Computed values

product complex (PC) of the gas-phase ligand-exchange reaction InF3 + Al(N(CH3)2)3 ⟶ In(N(CH3)2)F2 + Al(N(CH3)2)2F, singlet / ωB97X-D3(BJ) / In–F distance (bond broken in the reaction) 4.17 Å / Mayer bond order for the indium–fluorine bond that undergoes cleavage in the reaction 0.00 / Al–N distance (bond broken in the reaction) 1.95 Å / Mayer bond order for the aluminum–nitrogen bond that undergoes cleavage in the reaction 0.68 / r_In–N (bond formed during the reaction) 2.16 Å / Mayer bond index of the In-N bond that the reaction creates 0.54